First-principles data

When the orthorhombic V2Ru2Ga (010) surface in Cmcm (10.6 Å thick film) is calculated with r2SCAN, the surface energy σ is 3.31 J/m^2. We ran HSE06 on the hexagonal Sc6IrAs2 (10-10) surface in P-62m (6.3 Å thick film) (remark: doubtful: it includes the strain energy of another functional's geometry) and found that its surface energy σ is 0.91 J/m^2.